First-principles data

ordered AlP0.8Sb0.2 [No. 160] by DFT-PBEsol => energy of formation -0.4 eV per atom
CoMnNiZn [No. 216] by PET-OMat-S (machine-learned potential) => longitudinal speed of sound in a polycrystal 5.617 km/s, transverse speed of sound in a polycrystal 3.069 km/s, elastic Debye temperature 447.9 K